Calculated properties

With HSE, we obtain for tetragonal LiHg$_{22}$Cd$_8$CmS$_{32}$ in P$\bar{4}$2m, no. 111 a calculated band-gap energy of 1.07 eV.

With HSE, we obtain for Fe2TaGa in Fm-3m a calculated band-gap energy of 1.75 eV.

Calculations on tetragonal BaMg$_2$Bi$_2$ in I4/mmm, no. 139 with r²SCAN+rVV10 yield a calculated band-gap energy of 0.46 eV.

Calculations on Co2MnN3 in I-4m2 with r²SCAN yield a calculated band-gap energy of 0.00 eV.

Calculations on CaHg3O2 in C2/m with HSE yield a calculated band-gap energy of 1.01 eV.

With HSE, we obtain for tetragonal LiCuGa$_2$S$_4$ in I$\bar{4}$2m, no. 121 a calculated band-gap energy of 2.44 eV.

With HSE06+D3, we obtain for trigonal Mg$_3$Mo$_2$Se$_7$ in P312, no. 149 a calculated band-gap energy of 0.94 eV.

Calculations on pyrochlore-type Pm$_2$Zr$_2$O$_7$ with r²SCAN (remark: 4f levels left out) yield a calculated band-gap energy of 3.93 eV.

Calculations on Li4MgGa2SnO8 in C2/m with r²SCAN yield a calculated band-gap energy of 4.22 eV.

Calculations on hexagonal BaCa$_4$Te$_5$ in P6$_3$/mmc, no. 194 with HSE yield a calculated band-gap energy of 2.11 eV.

Calculations on rhombohedral RbYTe$_2$ in R$\bar{3}$m, no. 166 with HSE yield a calculated band-gap energy of 2.01 eV.

Calculations on triclinic Th$_2$B$_2$O$_7$ in P$\bar{1}$, no. 2 with HSE yield a calculated band-gap energy of 6.34 eV.

Calculations on orthorhombic CsMn$_2$Se$_3$ in Cmcm, no. 63 with HSE yield a calculated band-gap energy of 0.00 eV.

Calculations on Cd4MnTeSe4 in I-4 with HSE yield a calculated band-gap energy of 1.48 eV.

With r²SCAN, we obtain for tetragonal Li$_2$BeGeS$_4$ in I$\bar{4}$, no. 82 a calculated band-gap energy of 3.17 eV.

Calculations on rhombohedral Cs$_4$Sr(SH)$_3$(SeH)$_3$ in R3c, no. 161 with HSE yield a calculated band-gap energy of 4.08 eV.